* amorphous form of InGaZnO4, H atom (neighbours Zn at 1.69 Å (which has 4 O), Ga at 2.18 Å (4 O); nearest O at 2.23 and 2.27 Å) at interstitial H (charge 0; as H on metal; nearest metals Zn at 1.7 Å, Ga at 2.2 Å, Zn at 2.8 Å, Ga at 2.8 Å and Ga at 3.0 Å): LAK on r2SCAN geometries (remark: a learned potential made the glass; this form is never the stable one in HSE06) ¹H isotropic hyperfine parameter a 815 MHz, principal hyperfine parameter A_ii of ¹H (smallest in magnitude) 813 MHz, second-strongest principal hyperfine coupling to the hydrogen-1 nucleus 815 MHz, largest-magnitude principal value of the ¹H hyperfine tensor 818 MHz
* the reaction CH3C(CH2)OH* + O* → CH3C(CH)OH* + OH* on Ru(0001): optB88-vdW//rev-vdW-DF2 (remark: the same calculation in rev-vdW-DF2 missed its lab check) E_act vs. separately adsorbed reactants 1.42 eV
* ordinary-density a-SiO2 constructed with a bond-switching algorithm, one Ne atom, most favorable site in one cell, center to nearest glass atom 3.09 Å before insertion, shortest contact after insertion 3.09 Å for Ne–O: rev-vdW-DF2 on r2SCAN+rVV10 geometries (remark: not checked against measurements; the glass is a bond-switching model) E(host + dissolved gas) − E(host) − E(free gas) -0.11 eV
* the reaction N2H4* + O* → NH2NH* + OH* on Mo(111): harmonic transition-state theory on RPBE//rev-vdW-DF2 log10 of the site-normalized forward rate constant in s⁻¹ at unit coverages, 200 °C 13.0, log10 of the site-normalized forward rate constant in s⁻¹ at unit coverages, 300 °C 13.1, log10 of the site-normalized forward rate constant in s⁻¹ at unit coverages, 400 °C 13.1, base-10 logarithm of the per-site reverse rate constant in s⁻¹ at 300 °C and unit coverages 6.8